DFT results

[PBEsol (partly with r2SCAN force constants) + T-matrix and Boltzmann transport] β-silicon nitride (P6₃/m), Pb incorporated on the Si sublattice, neutral defects at 1e20 cm⁻³ (remark: the same calculation in r2SCAN missed its lab check; this method makes the pure crystal's conductivity far too high): phonon thermal conductivity normal to the c-axis at 300 K = 34.4 W/mK, lattice thermal conductivity along the c axis at 300 K = 67.7 W/mK
[PBEsol (partly with r2SCAN force constants) + T-matrix and Boltzmann transport] 4H-SiC (P63mc), interstitial Cl, 4H polytype, charge +1, no free-carrier scattering, averaged over directions (remark: the same calculation in r2SCAN missed its lab check on dopants that give free carriers; the defect's scattering is probably a little low): lattice heat conductivity for 1 × 10¹⁷ defects per cubic centimetre at 300 K = 424 W/mK, phonon heat conductivity for 1 × 10¹⁸ defects per cubic centimetre at 300 K = 411 W/mK, lattice thermal conductivity (LTC) with 1 × 10^19 defects/cm^3 at T = 300 K = 343 W/mK, κ_L at 300 K with 1 × 10²⁰ defects/cm³ = 198 W/mK, k_L (300 K, defect conc. 1e21 cm⁻³) = 90.3 W/mK